Computed values

AuSn3Sb2 in I4/mmm, Mg substituting for Sn (next to 4 Au and 2 Sb), site fraction 1/15 by DFT-PBEsol => density of states within about 0.4 eV of the Fermi level 0.465 states/eV per atom
Ti5O2 in C2/c by r²SCAN+rVV10 => density of states within about 0.4 eV of the Fermi level 0.599 states/eV per atom
Mg5Rh4In in P4/mmm, neutral Mg vacancy (site 1 of 3), 40-atom cell by DFT-PBEsol => density of states within about 0.4 eV of the Fermi level 0.702 states/eV per atom
Ca2RhZn3 in R-3m, neutral Zn vacancy, supercell size: 24 atoms by MS-B86bl => density of states within about 0.4 eV of the Fermi level 0.548 states/eV per atom
Hf3NbAl2C2 in P3m1, Zn substituting for Al (next to 6 Al, 3 Hf and 3 Nb), site fraction 1/8 by MS-B86bl => density of states within about 0.4 eV of the Fermi level 0.366 states/eV per atom
Sc6As2P3S in P-1, Y substituting for Sc (next to 1 As, 3 P and 2 S), site fraction 1/18 by hybrid DFT (HSE06) => density of states within about 0.4 eV of the Fermi level 0.159 states/eV per atom
PdAu in C2/m, neutral H interstitial, supercell size: 36 atoms by HSE03 (remark: doubtful: the average over energy may be far from the value at the Fermi level itself, and can even change the other way) => density of states within about 0.4 eV of the Fermi level 0.479 states/eV per atom
Fe4IrCoSi2 in P-4m2 by DFT-PBEsol (remark: doubtful: the average over energy may be far from the value at the Fermi level itself, and can even change the other way) => density of states within about 0.4 eV of the Fermi level 0.604 states/eV per atom, spin polarisation near the Fermi level -14.50 %
FeB-type TiSi by vdW-DF => density of states within about 0.4 eV of the Fermi level 0.418 states/eV per atom
Mo12IrNiAl2 in Pmm2 by DFT (LDA) (remark: doubtful: the average over energy may be far from the value at the Fermi level itself, and can even change the other way) => density of states within about 0.4 eV of the Fermi level 0.816 states/eV per atom
Ni4Cu3Zn in I4/mmm by r²SCAN+SOC => density of states within about 0.4 eV of the Fermi level 1.295 states/eV per atom
La4Cu8Ge2Sb5P in I-42m by DFT-PBEsol => density of states within about 0.4 eV of the Fermi level 0.245 states/eV per atom, energy of mixing from La2Cu4GeSb3 and La2Cu4GeP3 in the P-4m2 structure -1.090 meV/atom